harmonic transition-state theory on r²SCAN+rVV10//rev-vdW-DF2 gives the reaction Ru(C2H5)(Cp)* → Ru(C2H5)* + (Cp)* on Ru(10-15) (remark: the same calculation in rev-vdW-DF2 missed its lab check on barriers) a log10 of the forward rate coefficient in s⁻¹ at 200 °C of 11.2, a log10 of the forward rate coefficient in s⁻¹ at 300 °C of 11.5, a log10 of the forward rate coefficient in s⁻¹ at 400 °C of 11.8 and a log10 of the reverse rate constant in s⁻¹ at 300 °C, per site at unit coverages of 6.8.